Calculated properties

* one Re atom on free-standing graphene with a single C vacancy whose 3 rim atoms are replaced by N: RPBE on r2SCAN+rVV10 geometries (remark: the same calculation in r2SCAN+rVV10 missed its lab check; a lower state that displaces an atom of the sheet isn't counted) energy at the most stable site relative to an adatom on the pristine sheet -4.15 eV